Relaxed structures from a DFT study of the asymmetric 48.9° grain boundary (1 -4 0)/(-10 -2 7) (Σ51) in fcc Cu

They can include metastable forms and reference structures, such as a clean host or a free molecule. Learned potentials proposed many of the starting structures, and made any amorphous part.

A form of the boundary (Cu205), relaxed in r2SCAN:
205
Lattice="9.1162 0 0.0004 2.805 8.6739 -0.009 -4.1513 2.9439 30.1779" pbc="T T T"
Cu 9.292 1.236 0.22
Cu 7.19 4.125 0.219
Cu 5.084 7.011 0.211
Cu 2.628 0.802 0.645
Cu 7.542 6.589 0.646
Cu 9.641 3.704 0.655
Cu 5.09 0.38 1.086
Cu 2.975 3.272 1.087
Cu 9.998 6.173 1.08
Cu 5.431 2.84 1.525
Cu 3.325 5.746 1.513
Cu 10.358 8.642 1.525
Cu 5.782 5.31 1.945
Cu 3.681 8.21 1.94
Cu 7.893 2.424 1.963
Cu 1.224 2 2.387
Cu 8.244 4.898 2.389
Cu 6.142 7.77 2.374
Cu 3.674 1.547 2.817
Cu 1.568 4.49 2.821
Cu 8.617 7.358 2.812
Cu 4.015 4.045 3.234
Cu 6.16 1.129 3.267
Cu 1.937 6.96 3.267
Cu 8.61 0.729 3.738
Cu 6.479 3.613 3.675
Cu 4.373 6.506 3.676
Cu 8.941 3.207 4.124
Cu 6.845 6.084 4.1
Cu 4.708 8.929 4.099
Cu 2.261 2.779 4.526
Cu 7.244 8.475 4.543
Cu 9.301 5.726 4.576
Cu 4.724 2.325 4.919
Cu 2.607 5.26 5.002
Cu 9.677 8.119 5.083
Cu 7.214 1.927 5.433
Cu 5.034 4.817 5.387
Cu 2.966 7.667 5.488
Cu 7.527 4.459 5.787
Cu 5.472 7.153 5.867
Cu 0.578 1.562 5.956
Cu 3.02 0.99 6.078
Cu 0.861 4.067 6.234
Cu 7.974 6.809 6.437
Cu 5.419 0.676 6.721
Cu 3.255 3.472 6.713
Cu 5.727 3.176 6.964
Cu 1.217 6.419 7.03
Cu 3.601 5.82 7.225
Cu 10.734 8.997 7.252
Cu 8.241 2.953 7.503
Cu 4.131 8.425 7.474
Cu 6.304 5.407 7.721
Cu 6.494 8.071 7.911
Cu 2.682 1.716 8.249
Cu 1.319 3.798 8.568
Cu 6.442 1.763 8.661
Cu 8.95 7.889 8.673
Cu 8.555 5.402 8.826
Cu 0.423 1.406 8.987
Cu 4.47 3.472 9.031
Cu 4.805 6.648 9.048
Cu 2.524 7.482 8.98
Cu 7.206 9.601 9.686
Cu 2.886 5.194 9.843
Cu 8.081 3.154 9.875
Cu 6.959 7.069 10.025
Cu 6.264 4.735 10.287
Cu 1.366 9.197 10.262
Cu 2.496 2.616 10.42
Cu 4.931 8.763 10.472
Cu 0.945 6.667 10.564
Cu 5.983 2.297 10.982
Cu 0.769 4.274 11.016
Cu 4.608 6.341 11.318
Cu 8.478 8.401 11.384
Cu 0.386 1.781 11.471
Cu 4.228 3.889 11.603
Cu 8.089 5.841 11.756
Cu 2.83 7.963 11.794
Cu 3.88 1.387 12.074
Cu 7.752 3.458 12.26
Cu 2.468 5.53 12.329
Cu 6.363 7.597 12.446
Cu 1.095 9.674 12.667
Cu 2.13 3.06 12.815
Cu 5.999 5.1 12.918
Cu 0.734 7.181 13.045
Cu 4.585 9.234 13.125
Cu 5.619 2.662 13.4
Cu 0.39 4.716 13.518
Cu 4.231 6.793 13.665
Cu 8.09 8.865 13.796
Cu 0.051 2.248 13.948
Cu 3.881 4.331 14.076
Cu 7.744 6.386 14.205
Cu 2.498 8.452 14.326
Cu 3.519 1.862 14.533
Cu 7.39 3.923 14.685
Cu 2.127 5.994 14.801
Cu 5.985 8.059 14.906
Cu 0.73 10.13 15.082
Cu 1.786 3.527 15.275
Cu 5.644 5.592 15.38
Cu 0.381 7.663 15.496
Cu 4.253 9.724 15.649
Cu 5.274 3.134 15.855
Cu 0.027 5.2 15.976
Cu 3.891 7.255 16.106
Cu 7.721 9.338 16.234
Cu -0.318 2.721 16.385
Cu 3.541 4.792 16.517
Cu 7.381 6.87 16.664
Cu 2.152 8.924 16.781
Cu 3.186 2.352 17.056
Cu 7.038 4.405 17.137
Cu 1.773 6.486 17.264
Cu 5.642 8.526 17.366
Cu 6.676 1.912 17.515
Cu 1.409 3.989 17.736
Cu 5.304 6.056 17.852
Cu 0.019 8.128 17.921
Cu 3.892 10.199 18.107
Cu 4.942 3.623 18.387
Cu -0.318 5.745 18.426
Cu 3.544 7.697 18.578
Cu 7.385 9.805 18.71
Cu -0.707 3.185 18.797
Cu 3.164 5.245 18.863
Cu 7.003 7.312 19.165
Cu 1.788 9.289 19.199
Cu 6.826 4.919 19.617
Cu 2.84 2.823 19.709
Cu 5.275 8.97 19.762
Cu 6.406 2.389 19.919
Cu 1.507 6.851 19.894
Cu 0.812 4.517 20.156
Cu 4.885 6.392 20.338
Cu -0.31 8.432 20.306
Cu 3.37 10.659 20.486
Cu 2.967 4.938 21.134
Cu 5.247 4.104 21.202
Cu 3.302 8.114 21.15
Cu 7.349 10.18 21.194
Cu -0.783 6.184 21.355
Cu -1.179 3.697 21.508
Cu 1.329 9.823 21.521
Cu 6.452 7.787 21.613
Cu 5.09 9.87 21.932
Cu 1.277 3.515 22.27
Cu 1.467 6.179 22.46
Cu 3.64 3.161 22.708
Cu -0.469 8.632 22.678
Cu -2.963 2.589 22.929
Cu 4.17 5.766 22.956
Cu 6.554 5.167 23.151
Cu 2.045 8.41 23.217
Cu 4.517 8.114 23.468
Cu 2.353 10.91 23.46
Cu -0.203 4.777 23.744
Cu 6.91 7.519 23.947
Cu 4.751 10.596 24.103
Cu 7.193 10.024 24.226
Cu 2.299 4.433 24.314
Cu 0.245 7.127 24.394
Cu 4.805 3.919 24.693
Cu 0.557 9.659 24.749
Cu 2.737 6.769 24.794
Cu -1.906 3.467 25.099
Cu 5.164 6.326 25.179
Cu 3.047 9.261 25.262
Cu 0.527 3.111 25.639
Cu -1.53 5.86 25.605
Cu 5.511 8.807 25.655
Cu 3.064 2.657 26.083
Cu 0.926 5.502 26.081
Cu -1.17 8.379 26.057
Cu -0.839 10.857 26.443
Cu 3.399 5.08 26.505
Cu 1.292 7.973 26.506
Cu 5.835 4.626 26.915
Cu 3.757 7.541 26.947
Cu 1.611 10.457 26.915
Cu -0.846 4.228 27.369
Cu 6.203 7.096 27.36
Cu 4.098 10.039 27.364
Cu 1.629 3.816 27.807
Cu -0.473 6.688 27.792
Cu 6.548 9.586 27.794
Cu 4.09 3.376 28.242
Cu 1.989 6.276 28.237
Cu -0.122 9.162 28.218
Cu -2.587 2.944 28.657
Cu 4.446 5.84 28.668
Cu 2.341 8.746 28.656
Cu -2.226 5.413 29.101
Cu 4.796 8.314 29.094
Cu 2.681 11.206 29.095
Cu 0.229 4.996 29.535
Cu -1.87 7.882 29.527
Cu 5.143 10.784 29.536
Cu 2.688 4.575 29.97
Cu 0.582 7.461 29.962
Cu -1.521 10.35 29.961

A form of the boundary (Cu208), relaxed in r2SCAN:
208
Lattice="9.1162 0 -0.0079 2.805 8.6739 0.0014 -1.0238 -2.9821 30.5851" pbc="T T T"
Cu 4.733 1.24 0.213
Cu 2.627 4.128 0.213
Cu 9.638 7.006 0.217
Cu 7.188 0.806 0.646
Cu 5.081 3.708 0.647
Cu 2.978 6.585 0.65
Cu 0.53 0.381 1.081
Cu 7.54 3.275 1.089
Cu 5.434 6.166 1.085
Cu 2.988 -0.036 1.511
Cu 9.998 2.848 1.524
Cu 7.882 5.736 1.527
Cu 8.231 8.211 1.939
Cu 3.341 2.435 1.953
Cu 10.336 5.304 1.968
Cu 5.78 2.004 2.364
Cu 3.675 4.886 2.395
Cu 10.688 7.771 2.373
Cu 8.247 1.563 2.805
Cu 6.122 4.473 2.824
Cu 4.037 7.353 2.81
Cu 1.613 1.144 3.238
Cu 8.579 4.022 3.27
Cu 6.474 6.959 3.264
Cu 4.043 0.744 3.7
Cu 1.948 3.593 3.706
Cu 8.912 6.523 3.677
Cu 6.471 0.298 4.09
Cu 2.265 6.082 4.121
Cu 4.391 3.181 4.163
Cu 8.959 -0.134 4.512
Cu 6.802 2.725 4.507
Cu 4.705 5.662 4.56
Cu 9.369 2.258 4.96
Cu 7.157 5.273 4.974
Cu 5.082 8.176 4.996
Cu 9.632 4.826 5.364
Cu 2.685 1.871 5.528
Cu 7.505 7.753 5.483
Cu 9.928 7.312 5.826
Cu 5.077 1.442 5.922
Cu 2.989 4.358 5.866
Cu 7.596 0.965 6.23
Cu 3.283 6.943 6.256
Cu 5.469 3.993 6.366
Cu 7.936 3.484 6.451
Cu 5.724 6.529 6.638
Cu 1.018 0.562 6.892
Cu 1.214 3.127 7.101
Cu 8.143 6.043 7.19
Cu 10.635 5.687 7.406
Cu 3.413 0.077 7.742
Cu 3.736 2.645 7.742
Cu 5.861 -0.28 7.764
Cu 6.268 2.201 7.861
Cu 4.001 5.326 7.873
Cu 8.245 -0.665 8.204
Cu 8.57 1.873 8.244
Cu 7.566 4.188 8.6
Cu 6.092 6.179 8.941
Cu 2.199 4.155 9.025
Cu 1.824 1.628 9.066
Cu 1.416 -0.878 9.188
Cu 5.326 3.813 9.36
Cu 9.378 5.815 9.437
Cu 5.012 1.245 9.603
Cu 9.25 3.329 10.041
Cu 7.739 7.522 10.024
Cu 3.846 5.518 10.232
Cu 8.858 0.769 10.289
Cu 3.453 2.888 10.579
Cu 11.172 7.077 10.608
Cu 3.087 0.379 10.78
Cu 6.993 2.516 10.76
Cu 7.355 5.029 10.774
Cu 6.655 0.085 11.291
Cu 1.746 4.666 11.336
Cu 5.635 6.683 11.342
Cu 1.416 2.087 11.653
Cu 5.252 4.199 11.826
Cu 9.109 6.31 11.898
Cu 1.05 -0.404 11.966
Cu 4.941 1.714 12.119
Cu 8.754 3.806 12.407
Cu 4.579 -0.731 12.543
Cu 3.501 5.888 12.589
Cu 8.379 1.342 12.669
Cu 3.156 3.41 12.982
Cu 8.048 -1.124 13.125
Cu 7.005 5.494 13.143
Cu 2.83 0.918 13.281
Cu 6.657 3.004 13.455
Cu 10.501 5.096 13.73
Cu 6.317 0.529 13.843
Cu 5.268 7.155 13.781
Cu 1.05 2.609 14.072
Cu 4.91 4.689 14.277
Cu 0.699 0.143 14.41
Cu 8.766 6.752 14.365
Cu 4.574 2.209 14.619
Cu 8.397 4.29 14.846
Cu 4.222 -0.263 15.013
Cu 3.151 6.367 14.989
Cu 8.057 1.812 15.157
Cu 2.814 3.894 15.429
Cu 7.72 -0.662 15.596
Cu 6.649 5.968 15.572
Cu 2.474 1.415 15.739
Cu 6.297 3.497 15.966
Cu 2.105 -1.046 16.22
Cu 10.172 5.563 16.176
Cu 5.961 1.017 16.308
Cu 9.821 3.096 16.514
Cu 4.554 5.176 16.742
Cu 5.603 -1.45 16.804
Cu 0.37 0.609 16.855
Cu 4.214 2.701 17.13
Cu 8.041 4.787 17.305
Cu 3.865 0.211 17.443
Cu 2.822 6.829 17.46
Cu 7.715 2.296 17.603
Cu 2.492 4.363 17.917
Cu 7.37 -0.183 17.996
Cu 6.292 6.436 18.043
Cu 2.117 1.899 18.179
Cu 5.93 3.992 18.466
Cu 9.821 6.11 18.619
Cu 1.762 -0.605 18.687
Cu 5.619 1.506 18.76
Cu 9.455 3.618 18.932
Cu 5.236 -0.978 19.243
Cu 9.124 1.04 19.25
Cu 4.216 5.62 19.294
Cu 3.516 0.677 19.812
Cu 3.877 3.189 19.826
Cu 7.784 5.326 19.805
Cu -0.301 -1.372 19.977
Cu 7.417 2.817 20.007
Cu 2.013 4.937 20.297
Cu 7.025 0.188 20.354
Cu 1.62 2.376 20.545
Cu 3.132 -1.817 20.562
Cu 5.859 4.46 20.982
Cu 1.493 -0.109 21.148
Cu 5.545 1.892 21.226
Cu 9.454 6.584 21.397
Cu 9.046 4.077 21.52
Cu 4.778 -0.474 21.645
Cu 8.672 1.551 21.56
Cu 3.305 1.517 21.985
Cu 2.3 3.832 22.341
Cu 2.626 6.37 22.381
Cu 6.869 0.379 22.713
Cu 4.602 3.504 22.724
Cu 7.135 3.06 22.843
Cu 7.458 5.628 22.843
Cu 5.01 5.986 22.822
Cu 0.235 0.018 23.18
Cu 2.727 -0.338 23.396
Cu 9.657 2.578 23.485
Cu 9.853 5.143 23.693
Cu 5.147 -0.823 23.947
Cu 2.935 2.221 24.135
Cu 5.402 1.712 24.22
Cu 7.587 -1.238 24.33
Cu 3.275 4.741 24.355
Cu 7.882 1.347 24.719
Cu 5.793 4.263 24.664
Cu 0.943 -1.607 24.76
Cu 3.365 -2.048 25.103
Cu 8.186 3.834 25.058
Cu 1.239 0.88 25.222
Cu 5.788 -2.471 25.589
Cu 3.714 0.432 25.611
Cu 1.502 3.447 25.625
Cu 6.166 0.043 26.025
Cu 4.069 2.981 26.078
Cu 1.912 5.84 26.073
Cu 6.479 2.524 26.422
Cu 8.605 -0.377 26.464
Cu 4.4 5.408 26.496
Cu 1.958 -0.817 26.909
Cu 8.923 2.113 26.88
Cu 6.828 4.962 26.885
Cu 4.397 -1.253 27.321
Cu 2.291 1.684 27.316
Cu 9.257 4.561 27.348
Cu 6.834 -1.647 27.775
Cu 4.748 1.232 27.761
Cu 2.623 4.142 27.781
Cu 0.183 -2.066 28.212
Cu 7.196 0.82 28.191
Cu 5.091 3.701 28.222
Cu 2.64 -2.506 28.647
Cu 0.535 0.401 28.618
Cu 7.53 3.27 28.633
Cu 2.988 -0.031 29.058
Cu 0.873 2.858 29.061
Cu 7.883 5.741 29.074
Cu 5.437 -0.461 29.501
Cu 3.331 2.431 29.497
Cu 10.341 5.325 29.504
Cu 7.893 -0.879 29.935
Cu 5.789 1.998 29.939
Cu 3.682 4.9 29.939
Cu 1.233 -1.3 30.369
Cu 8.244 1.578 30.373
Cu 6.137 4.465 30.373

A form of the boundary (Cu224), relaxed in r2SCAN:
224
Lattice="9.1162 0 -0.0094 2.805 8.6739 -0.0054 -1.4592 -0.4968 32.9214" pbc="T T T"
Cu 8.062 1.447 0.004
Cu 5.961 4.337 0
Cu 3.825 7.217 -0.005
Cu 1.4 1.023 0.432
Cu 8.415 3.911 0.439
Cu 6.313 6.8 0.429
Cu 3.857 0.598 0.868
Cu 1.748 3.489 0.865
Cu 8.771 6.374 0.867
Cu 6.311 0.167 1.301
Cu 4.201 3.062 1.302
Cu 2.107 5.955 1.301
Cu 6.659 2.631 1.74
Cu 4.558 5.526 1.729
Cu 11.572 8.423 1.732
Cu 9.112 2.211 2.175
Cu 7.015 5.097 2.169
Cu 4.909 7.998 2.155
Cu 2.439 1.793 2.599
Cu 9.468 4.677 2.613
Cu 7.37 7.564 2.591
Cu 4.903 1.355 3.039
Cu 2.792 4.262 3.03
Cu 9.832 7.139 3.039
Cu 7.357 0.917 3.475
Cu 5.249 3.822 3.464
Cu 3.167 6.733 3.464
Cu 0.698 0.508 3.911
Cu 7.707 3.393 3.905
Cu 5.615 6.301 3.884
Cu 3.147 0.078 4.308
Cu 8.084 5.876 4.334
Cu 1.033 2.986 4.365
Cu 3.472 2.563 4.747
Cu 10.534 5.455 4.796
Cu 8.418 8.301 4.769
Cu 5.931 2.109 5.208
Cu 3.844 5.049 5.174
Cu 10.898 7.865 5.238
Cu 8.378 1.678 5.62
Cu 6.324 4.61 5.588
Cu 4.238 7.485 5.671
Cu 1.746 1.272 6.08
Cu 8.758 4.234 6.068
Cu 6.676 7.031 6.061
Cu 4.117 0.824 6.445
Cu 2.098 3.79 6.543
Cu 9.166 6.57 6.617
Cu 6.65 0.35 6.884
Cu 4.511 3.365 6.851
Cu 2.524 6.179 7.072
Cu 6.999 3.007 7.305
Cu 4.98 5.734 7.307
Cu 0.056 -0.02 7.391
Cu 9.44 2.553 7.619
Cu 7.388 5.334 7.953
Cu 5.209 8.242 7.953
Cu 7.608 7.815 8.148
Cu 5.242 1.708 8.346
Cu 2.705 2.026 8.33
Cu 9.922 4.824 8.628
Cu 3.275 4.416 8.717
Cu 10.289 7.396 8.737
Cu 7.749 1.309 8.807
Cu 5.606 4.013 9.198
Cu 4.727 6.429 9.526
Cu 5.912 0.183 9.946
Cu 0.701 2.199 9.86
Cu 8.405 6.355 9.949
Cu 3.194 8.424 9.963
Cu 7.974 3.817 10.052
Cu 4.12 1.941 10.382
Cu 2.541 6 10.398
Cu 6.456 8.049 10.457
Cu 2.376 3.562 10.879
Cu 6.36 5.542 11.045
Cu 7.706 1.46 11.099
Cu 10.179 7.652 11.339
Cu 2.077 1.044 11.441
Cu 5.952 3.116 11.522
Cu 9.713 5.138 11.597
Cu 4.496 7.248 11.804
Cu 4.174 4.794 12.059
Cu 5.514 0.723 12.168
Cu 9.447 2.741 12.199
Cu 8.002 6.915 12.348
Cu 0.011 0.238 12.611
Cu 3.773 2.38 12.751
Cu 7.679 4.38 12.783
Cu 2.428 6.427 12.944
Cu 3.431 -0.144 13.128
Cu 7.322 1.954 13.413
Cu 2.067 4.022 13.388
Cu 5.92 6.05 13.492
Cu 9.788 8.15 13.74
Cu 1.714 1.541 13.916
Cu 5.551 3.611 13.975
Cu 9.412 5.678 14.073
Cu 4.172 7.721 14.29
Cu 5.18 1.16 14.525
Cu 9.082 3.223 14.615
Cu 3.829 5.259 14.653
Cu 7.665 7.348 14.828
Cu 8.737 0.745 15.066
Cu 3.448 2.828 15.201
Cu 7.319 4.867 15.255
Cu 2.065 6.935 15.408
Cu 3.099 0.342 15.618
Cu 6.956 2.429 15.804
Cu 1.708 4.486 15.855
Cu 5.582 6.533 15.967
Cu 6.613 -0.045 16.174
Cu 1.36 2.024 16.374
Cu 5.214 4.084 16.46
Cu 9.068 6.143 16.546
Cu 3.815 8.213 16.746
Cu 4.847 1.635 16.953
Cu 8.72 3.682 17.065
Cu 3.472 5.738 17.115
Cu 7.329 7.825 17.302
Cu 8.363 1.232 17.512
Cu 3.11 3.301 17.665
Cu 6.98 5.34 17.719
Cu 10.808 7.423 17.845
Cu 2.763 0.82 18.091
Cu 6.599 2.908 18.267
Cu 1.346 4.944 18.305
Cu 5.249 7.007 18.395
Cu 6.256 0.446 18.63
Cu 1.017 2.489 18.847
Cu 4.877 4.557 18.945
Cu 8.714 6.626 19.004
Cu 0.64 0.018 19.18
Cu 4.508 2.117 19.427
Cu 8.362 4.145 19.532
Cu 3.106 6.214 19.507
Cu 6.997 8.312 19.792
Cu 8 1.74 19.976
Cu 2.75 3.787 20.137
Cu 6.655 5.787 20.168
Cu 10.417 7.929 20.308
Cu 2.427 1.253 20.572
Cu 0.981 5.426 20.721
Cu 4.914 7.444 20.752
Cu 6.254 3.373 20.861
Cu 5.932 0.919 21.116
Cu 0.715 3.029 21.322
Cu 4.476 5.051 21.398
Cu 8.351 7.124 21.478
Cu 0.249 0.515 21.58
Cu 2.722 6.708 21.821
Cu 4.068 2.625 21.875
Cu 8.052 4.606 22.04
Cu 3.973 0.118 22.463
Cu 7.887 2.168 22.521
Cu 6.308 6.227 22.538
Cu 2.454 4.35 22.867
Cu 7.234 -0.257 22.957
Cu 2.023 1.813 22.971
Cu 4.516 7.984 22.974
Cu 9.727 5.969 23.059
Cu 5.701 1.738 23.393
Cu 4.822 4.154 23.721
Cu 2.68 6.859 24.113
Cu 0.14 0.772 24.183
Cu 7.153 3.752 24.202
Cu 0.506 3.343 24.292
Cu 7.723 6.142 24.589
Cu 5.186 6.46 24.574
Cu 2.82 0.353 24.772
Cu 5.219 -0.074 24.967
Cu 3.041 2.834 24.966
Cu 0.988 5.614 25.3
Cu 10.372 8.187 25.528
Cu 5.449 2.433 25.613
Cu 3.429 5.161 25.615
Cu 7.904 1.988 25.848
Cu 3.778 7.817 26.036
Cu 5.917 4.802 26.069
Cu 1.262 1.598 26.303
Cu 8.33 4.378 26.377
Cu 6.311 7.343 26.475
Cu 8.682 6.895 26.84
Cu 3.752 1.136 26.859
Cu 1.67 3.933 26.852
Cu 6.19 0.682 27.249
Cu 4.104 3.557 27.332
Cu 2.05 6.489 27.3
Cu -0.47 0.302 27.682
Cu 6.584 3.119 27.746
Cu 4.498 6.059 27.712
Cu -0.105 2.712 28.124
Cu 2.01 -0.134 28.15
Cu 6.956 5.604 28.173
Cu 2.344 2.292 28.586
Cu 9.395 5.181 28.555
Cu 7.282 8.089 28.612
Cu 4.813 1.867 29.036
Cu 2.721 4.774 29.015
Cu 9.73 7.659 29.009
Cu 3.071 7.25 29.445
Cu 7.261 1.435 29.456
Cu 5.179 4.345 29.456
Cu 0.596 1.029 29.88
Cu 7.636 3.906 29.89
Cu 5.525 6.812 29.881
Cu 3.058 0.604 30.328
Cu 0.96 3.491 30.307
Cu 7.989 6.374 30.321
Cu 1.316 5.956 30.744
Cu 5.519 0.17 30.765
Cu 3.413 3.07 30.751
Cu -1.144 -0.255 31.188
Cu 5.87 2.642 31.191
Cu 3.769 5.536 31.179
Cu 8.321 2.212 31.619
Cu 6.227 5.106 31.618
Cu 4.117 8.001 31.619
Cu 1.657 1.794 32.052
Cu 8.68 4.678 32.054
Cu 6.571 7.569 32.052
Cu 4.115 1.367 32.49
Cu 2.013 4.256 32.481
Cu 9.028 7.145 32.488

A form of the boundary (Cu221), relaxed in r2SCAN:
221
Lattice="9.1162 0 0.0004 2.805 8.6739 0.0013 -3.2645 -0.5949 32.5201" pbc="T T T"
Cu 4.558 0 0
Cu 9.467 5.789 0.009
Cu 4.914 2.463 0.425
Cu 2.806 5.359 0.439
Cu 9.82 8.256 0.44
Cu 7.371 2.046 0.862
Cu 5.26 4.929 0.869
Cu 3.153 7.826 0.879
Cu 0.701 1.618 1.294
Cu 7.725 4.512 1.306
Cu 5.602 7.394 1.312
Cu 3.15 1.188 1.724
Cu 10.172 4.08 1.724
Cu 8.058 6.972 1.741
Cu 3.507 3.642 2.148
Cu 5.606 0.772 2.161
Cu 10.514 6.551 2.171
Cu 8.065 0.367 2.609
Cu 5.983 3.229 2.586
Cu 3.854 6.111 2.614
Cu 8.442 2.824 3.048
Cu 6.322 5.681 3.048
Cu 4.199 8.608 3.044
Cu 1.751 2.372 3.479
Cu 8.787 5.273 3.499
Cu 6.647 8.176 3.464
Cu 4.195 1.946 3.893
Cu 2.086 4.809 3.881
Cu 9.1 7.757 3.884
Cu 6.663 1.58 4.318
Cu 4.581 4.347 4.292
Cu 2.439 7.341 4.306
Cu 4.911 6.908 4.74
Cu 0.005 1.156 4.826
Cu 7.074 3.968 4.811
Cu 7.383 6.482 5.177
Cu 2.413 0.667 5.269
Cu 9.478 3.565 5.293
Cu 4.85 0.318 5.626
Cu 2.792 3.042 5.673
Cu 9.868 6.094 5.692
Cu 3.188 5.564 5.879
Cu 7.311 -0.057 5.958
Cu 5.313 2.656 6.122
Cu 5.646 5.18 6.345
Cu 3.423 8.04 6.493
Cu 7.773 2.3 6.715
Cu 5.939 7.623 6.948
Cu 8.084 4.898 7.036
Cu 1.003 1.739 7.181
Cu 8.408 7.394 7.223
Cu 1.449 4.364 7.346
Cu 3.502 1.287 7.572
Cu 3.918 3.976 7.618
Cu 5.971 1.078 8.07
Cu 2.89 6.258 8.095
Cu 6.354 3.647 8.216
Cu 10.621 8.21 8.202
Cu 5.416 5.936 8.579
Cu 9.495 6.049 8.833
Cu 4.33 8.225 8.819
Cu 8.896 3.46 8.947
Cu 2.216 2.791 9.026
Cu 7.374 7.717 9.351
Cu 4.597 2.543 9.461
Cu -0.227 1.104 9.592
Cu 3.633 4.844 9.837
Cu 7.375 5.215 9.883
Cu 2.196 7.131 10.236
Cu 3.085 0.769 10.268
Cu 6.986 2.555 10.299
Cu 6.602 0.134 10.513
Cu 1.435 4.676 10.537
Cu 5.495 6.832 10.762
Cu 1.247 2.279 11.102
Cu 5.443 4.272 11.161
Cu 9.025 6.471 11.251
Cu 1.018 -0.175 11.421
Cu 4.955 1.792 11.647
Cu 8.578 3.91 11.674
Cu 7.301 8.085 11.93
Cu 3.476 5.973 11.959
Cu 8.289 1.401 12.094
Cu 3.158 3.512 12.117
Cu 6.979 5.643 12.449
Cu 1.694 7.654 12.58
Cu 2.76 1.083 12.729
Cu 6.631 3.088 12.921
Cu 1.322 5.179 12.969
Cu 5.207 7.286 13.189
Cu 6.271 0.604 13.29
Cu 0.971 2.741 13.447
Cu 4.884 4.782 13.591
Cu 8.712 6.865 13.73
Cu 0.639 0.268 13.869
Cu 4.505 2.333 14.027
Cu 8.352 4.402 14.167
Cu 3.099 6.469 14.339
Cu 4.159 -0.136 14.439
Cu 8.012 1.917 14.604
Cu 2.755 3.998 14.682
Cu 6.608 6.076 14.902
Cu 1.351 8.131 15.039
Cu 2.397 1.538 15.167
Cu 6.261 3.605 15.353
Cu 0.997 5.666 15.45
Cu 4.852 7.747 15.627
Cu 5.91 1.135 15.741
Cu 0.647 3.206 15.893
Cu 4.508 5.269 16.046
Cu 8.362 7.344 16.187
Cu 0.296 0.739 16.334
Cu 4.151 2.814 16.474
Cu 8.012 4.877 16.627
Cu 2.748 6.948 16.78
Cu 3.806 0.336 16.894
Cu 7.662 2.418 17.071
Cu 2.397 4.479 17.167
Cu 6.261 6.545 17.353
Cu 7.307 -0.048 17.481
Cu 2.051 2.007 17.619
Cu 5.903 4.085 17.838
Cu 0.646 6.166 17.916
Cu 4.5 8.22 18.082
Cu 5.559 1.614 18.181
Cu 0.306 3.681 18.353
Cu 4.153 5.751 18.494
Cu 8.019 7.816 18.652
Cu -0.053 1.218 18.79
Cu 3.774 3.301 18.93
Cu 7.687 5.342 19.073
Cu 2.387 7.479 19.231
Cu 3.451 0.797 19.331
Cu 7.336 2.904 19.551
Cu 2.028 4.995 19.599
Cu 5.898 7 19.791
Cu 6.964 0.429 19.94
Cu 1.679 2.44 20.071
Cu 5.5 4.571 20.403
Cu 0.369 6.683 20.426
Cu 1.357 -0.001 20.59
Cu 5.183 2.11 20.561
Cu 0.08 4.173 20.846
Cu 3.704 6.291 20.874
Cu 7.64 8.259 21.099
Cu -0.366 1.612 21.269
Cu 3.216 3.811 21.359
Cu 7.411 5.804 21.418
Cu 3.163 1.252 21.759
Cu 7.223 3.408 21.984
Cu 2.056 7.949 22.008
Cu 1.673 5.528 22.221
Cu 6.462 0.953 22.284
Cu 5.573 7.315 22.252
Cu 1.283 2.868 22.638
Cu 5.025 3.24 22.684
Cu 8.885 6.979 22.929
Cu 4.061 5.541 23.06
Cu 1.284 0.366 23.169
Cu 6.442 5.292 23.495
Cu -0.238 4.624 23.574
Cu 4.329 -0.142 23.701
Cu -0.837 2.035 23.687
Cu 3.243 2.147 23.941
Cu -1.962 -0.126 24.319
Cu 2.304 4.436 24.304
Cu 5.768 1.825 24.425
Cu 2.687 7.006 24.45
Cu 4.74 4.107 24.903
Cu 5.156 6.796 24.948
Cu 7.21 3.72 25.175
Cu 0.251 0.689 25.297
Cu 7.656 6.344 25.34
Cu 0.574 3.186 25.485
Cu 2.719 0.46 25.573
Cu 0.885 5.783 25.805
Cu 5.235 0.043 26.027
Cu 3.013 2.904 26.176
Cu 3.345 5.427 26.399
Cu 5.471 2.519 26.641
Cu 1.347 8.14 26.562
Cu -1.21 1.989 26.828
Cu 5.866 5.041 26.848
Cu 3.808 7.765 26.894
Cu -0.82 4.518 27.227
Cu 1.276 1.601 27.343
Cu 6.245 7.417 27.252
Cu 1.584 4.116 27.709
Cu 8.653 6.927 27.694
Cu 3.747 1.175 27.78
Cu 6.219 0.743 28.214
Cu 4.077 3.736 28.228
Cu 1.995 6.503 28.202
Cu -0.442 0.326 28.637
Cu 6.572 3.275 28.639
Cu 4.463 6.137 28.627
Cu -0.129 2.81 29.021
Cu 6.907 5.711 29.041
Cu 2.012 -0.093 29.056
Cu 4.46 -0.525 29.477
Cu 2.336 2.402 29.472
Cu 0.216 5.26 29.472
Cu 4.805 1.973 29.907
Cu 2.675 4.855 29.934
Cu 0.594 7.717 29.911
Cu -1.856 1.532 30.35
Cu 5.151 4.441 30.373
Cu 3.052 7.311 30.359
Cu 0.6 1.111 30.779
Cu -1.514 4.003 30.797
Cu 5.509 6.895 30.797
Cu 3.057 0.689 31.208
Cu 0.933 3.571 31.214
Cu 7.957 6.465 31.226
Cu 5.505 0.257 31.641
Cu 3.398 3.155 31.652
Cu 1.287 6.037 31.659
Cu -1.161 -0.172 32.081
Cu 5.852 2.725 32.081
Cu 3.744 5.62 32.095
Cu -0.809 2.294 32.511
